Calculated properties

Task: estimate the MS-PBEl result for a substitutional Zr impurity at the Hf site (Zr_Hf) (site 3 of 3) in Ti2Hf5C7 (space group P-1) (1 in 10).
Answer: electronic density of states near the Fermi level (within about 0.4 eV) 0.144 states/eV per atom

Task: estimate the r²SCAN+SOC result for a neutral Pt vacancy (V_Pt) in AlPt2Y (space group R-3m) (32-atom cell).
Answer: electronic density of states near the Fermi level (within about 0.4 eV) 0.450 states/eV per atom

Q: What does HISS give for Co3CuAl2 (space group P4mm) (remark: doubtful: the run may have ended in a false, metastable or unconverged electronic or spin state)?
A: The electronic density of states near the Fermi level (within about 0.4 eV) is 0.227 states/eV per atom and the spin polarization near EF is -6.63 %.

Q: What does HSE06 hybrid DFT give for a neutral Ni-on-As antisite defect (Ni_As) in Ni4YAs2 (space group P42/mnm) (28-atom cell)?
A: The electronic density of states near the Fermi level (within about 0.4 eV) is 0.498 states/eV per atom.

Task: estimate the WC result for a neutral Mo-on-W antisite defect (Mo_W) (site 3 of 3) in MoW (space group Amm2) (36-atom cell).
Answer: electronic density of states near the Fermi level (within about 0.4 eV) 0.602 states/eV per atom

Q: What does r²SCAN+SOC give for a neutral N vacancy (V_N) (4-fold site) in Hf4N5 (space group I4/m) (36-atom cell)?
A: The electronic density of states near the Fermi level (within about 0.4 eV) is 0.235 states/eV per atom.

Task: estimate the HSE06 hybrid DFT result for TaW (space group P-1).
Answer: electronic density of states near the Fermi level (within about 0.4 eV) 0.592 states/eV per atom

Q: What does HSE06 hybrid DFT give for a neutral Fe-on-Pd antisite defect (Fe_Pd) (site 4 of 5) in Pd14FeNb (space group P4/mmm) (32-atom cell)?
A: The electronic density of states near the Fermi level (within about 0.4 eV) is 0.491 states/eV per atom, the spin polarization near EF is -15.33 %, the cell spin magnetic moment is 12.54 μB and the highest spin magnetic moment among all atomic sites is 3.844 μB.

Q: What does DFT (PBEsol) give for Sn7GaSi6Ge10 (space group P1) (close pair) (remark: doubtful)?
A: The electronic density of states near the Fermi level (within about 0.4 eV) is 0.131 states/eV per atom and the binding energy Eb of the defect pair (negative for attraction) is 0.190 eV.

Task: estimate the DFT (PBEsol) result for a neutral Ca-on-Mg antisite defect (Ca_Mg) in Cu4Mg2Ca (space group I4/mmm) (28-atom cell).
Answer: electronic density of states near the Fermi level (within about 0.4 eV) 0.388 states/eV per atom

Task: estimate the r²SCAN+rVV10 result for a neutral Nb vacancy (site 4 of 5) in Nb14WFe (space group P4/mmm) (32-atom cell).
Answer: electronic density of states near the Fermi level (within about 0.4 eV) 1.049 states/eV per atom, spin polarization near EF -5.73 % and highest spin magnetic moment among all atomic sites 2.494 μB

Q: What does r2SCAN meta-GGA give for Co3MnB2 (space group Fmm2)?
A: The electronic density of states near the Fermi level (within about 0.4 eV) is 0.555 states/eV per atom, the spin polarization near EF is -20.57 % and the highest spin magnetic moment among all atomic sites is 3.001 μB.

Task: estimate the DFT (PBEsol) result for a neutral Mn vacancy (V_Mn) (site 1 of 2) in Mn3Si (space group Pmmn) (32-atom cell) (remark: doubtful).
Answer: electronic density of states near the Fermi level (within about 0.4 eV) 1.070 states/eV per atom, spin polarization near EF 4.47 %, cell spin magnetic moment 1.627 μB and highest spin magnetic moment among all atomic sites 1.783 μB

Q: What does DFT-LDA give for a substitutional As impurity at the S site (As_S) (site 4 of 4) in VWS2Se2 (space group P1) (1 in 8) (remark: doubtful: the cell may not be fully relaxed)?
A: The electronic density of states near the Fermi level (within about 0.4 eV) is 0.595 states/eV per atom.

Task: estimate the DFT-LDA result for Ni2SiGe (space group P21).
Answer: electronic density of states near the Fermi level (within about 0.4 eV) 0.420 states/eV per atom

Q: What does DFT (PBEsol) give for a neutral Ag vacancy (V_Ag) (site 5 of 7) in SnAg14Ge (space group Amm2) (32-atom cell)?
A: The electronic density of states near the Fermi level (within about 0.4 eV) is 0.304 states/eV per atom.

Q: What does BEEF-vdW give for Ag4Pd3 (space group Immm)?
A: The electronic density of states near the Fermi level (within about 0.4 eV) is 0.451 states/eV per atom.

Task: estimate the TASK result for InAu4Si (space group P-1).
Answer: electronic density of states near the Fermi level (within about 0.4 eV) 0.267 states/eV per atom

Q: What does HSE06 hybrid DFT give for a substitutional Ru impurity at the Co site (Ru_Co) (site 2 of 4) in Co7Rh3 (space group P-6m2) (14.3% Ru)?
A: The electronic density of states near the Fermi level (within about 0.4 eV) is 0.394 states/eV per atom, the spin polarization near EF is -18.86 %, the cell spin magnetic moment is 16.04 μB and the highest spin magnetic moment among all atomic sites is 2.357 μB.

Task: estimate the DFT (PBEsol) result for CuPd3Mn2 (space group P4/mmm) (remark: not the ground state).
Answer: electronic density of states near the Fermi level (within about 0.4 eV) 0.431 states/eV per atom, spin polarization near EF -9.85 % and highest spin magnetic moment among all atomic sites 3.794 μB

Task: estimate the DFT (PBEsol) result for a substitutional Fe impurity at the Mo site (Fe_Mo) in MoW3Si8 (space group P4/mmm) (1 in 4).
Answer: electronic density of states near the Fermi level (within about 0.4 eV) 0.153 states/eV per atom, spin polarization near EF 7.47 %, cell spin magnetic moment 1.248 μB and highest spin magnetic moment among all atomic sites 1.181 μB

Q: What does vdW-DF-cx give for La2Au4Ga3Al (space group C222)?
A: The electronic density of states near the Fermi level (within about 0.4 eV) is 0.511 states/eV per atom.

Task: estimate the DFT (PBEsol) result for Ta3Si (space group I-4).
Answer: electronic density of states near the Fermi level (within about 0.4 eV) 0.666 states/eV per atom

Task: estimate the DFT-LDA result for a neutral Ta-on-Nb antisite defect (Ta_Nb) in Rh3Nb2Ta (space group P4/mmm) (24-atom cell).
Answer: electronic density of states near the Fermi level (within about 0.4 eV) 0.809 states/eV per atom

Q: What does vdW-DF3-opt1 give for a substitutional Sn impurity at the Ge site (Sn_Ge) (next to 1 Ge, 3 Pd and 5 Zr) in PdZr2Ge2 (space group C2/m) (1 in 12)?
A: The electronic density of states near the Fermi level (within about 0.4 eV) is 0.520 states/eV per atom.

Q: What does DFT (PBEsol) give for Fe substituting for Rh in C15 LaRh2 (space group Fd-3m) (1 in 16) (remark: doubtful)?
A: The electronic density of states near the Fermi level (within about 0.4 eV) is 0.685 states/eV per atom.

Task: estimate the optB88-vdW result for TiVO4 (space group P212121).
Answer: electronic density of states near the Fermi level (within about 0.4 eV) 0.301 states/eV per atom, spin polarization near EF 91.24 % and highest spin magnetic moment among all atomic sites 0.958 μB

Task: estimate the r2SCAN meta-GGA result for InZr6Sb (space group Pm-3).
Answer: electronic density of states near the Fermi level (within about 0.4 eV) 1.172 states/eV per atom

Task: estimate the HSE12s result for Mn3GeC (space group I4/mcm) (remark: doubtful: the result may owe much to the strain of another method's geometry).
Answer: electronic density of states near the Fermi level (within about 0.4 eV) 0.539 states/eV per atom, spin polarization near EF -31.12 % and highest spin magnetic moment among all atomic sites 3.609 μB

Q: What does DFT (PBEsol) give for a neutral Ti vacancy (V_Ti) in Rh9MoTi2 (space group P4/mmm) (48-atom cell)?
A: The electronic density of states near the Fermi level (within about 0.4 eV) is 0.831 states/eV per atom.

Q: What does optPBE-vdW give for Au7Pd (space group Fm-3m)?
A: The electronic density of states near the Fermi level (within about 0.4 eV) is 0.293 states/eV per atom.

Task: estimate the HISS result for Pt4TiSe10 (space group P-3m1).
Answer: electronic density of states near the Fermi level (within about 0.4 eV) 0.086 states/eV per atom